MACE-MPA-0 (machine-learned potential) run on ScIn₃O₆ (R3, No. 146) finished: E_form = -2.19 eV atom⁻¹
revPBE run on monoclinic gallium(III) oxide (remark: doubtful: it includes the strain energy of another functional's geometry) finished: E_form = -1.60 eV atom⁻¹; vs lab value: formation enthalpy = -1089.1 kJ/mol (monoclinic, 298 K)
PET-OMAD-S (machine-learned potential) run on ordered InSb₃Se₃Te₀.₅S₂.₅, 2D slab finished: E_form = -0.28 eV atom⁻¹
LDA run on boron nitride (BN) (P-6m2, No. 187) finished: E_form = -1.54 eV atom⁻¹; vs lab value: BN (hexagonal (graphite-like), P63/mmc): formation enthalpy = -254 kJ/mol
PET-OMAD-S (machine-learned potential) run on Si₈Ge₆SnC (Cm, No. 8) finished: E_form = 0.16 eV atom⁻¹
r²SCAN+rVV10 run on Sn2Si3Ge5 (C2) (remark: doubtful: it includes the strain energy of another functional's geometry) finished: E_form = 0.04 eV atom⁻¹
PET-MAD-S 1.6+D3(BJ) (machine-learned potential) run on ZrSnSSe₃ (Cm, No. 8) finished: E_form = -1.05 eV atom⁻¹
rev-vdW-DF2 run on InGa5Te6 (Cm) (remark: doubtful: it includes the strain energy of another functional's geometry) finished: E_form = -0.31 eV atom⁻¹
MACE-MPA-0 (machine-learned potential) run on Si₃Ge₂Sn (P3m1, No. 156) finished: E_form = 0.08 eV atom⁻¹
PBE run on WReB (Fmmm, No. 69) finished: E_form = -0.22 eV atom⁻¹
LAK run on Ni₂CuTe₄ (Fd-3m, No. 227) (remark: doubtful: it includes the strain energy of another functional's geometry) finished: E_form = -0.11 eV atom⁻¹
PBEsol run on ordered Mg₀.₂₅Zn₀.₅Cd₀.₂₅O (Pm, No. 6) finished: E_form = -1.64 eV atom⁻¹
PET-OMat-S (machine-learned potential) run on Ge₅Si₉ (R3m, No. 160) finished: E_form = 0.02 eV atom⁻¹
PET-OMat-S (machine-learned potential) run on ordered Ga₀.₂₅Al₀.₇₅Sb₀.₇₅As₀.₂₅ (Amm2, No. 38) finished: E_form = -0.19 eV atom⁻¹
LDA run on fluorite-type AuIn₂ (remark: doubtful: it includes the strain energy of another functional's geometry) finished: E_form = -0.25 eV atom⁻¹; vs lab value: formation enthalpy = -18 kcal/mol (298.15 K)
PBE run on PdIrCo₃ (P2/m, No. 10) (remark: doubtful: it includes the strain energy of another functional's geometry) finished: E_form = 0.12 eV atom⁻¹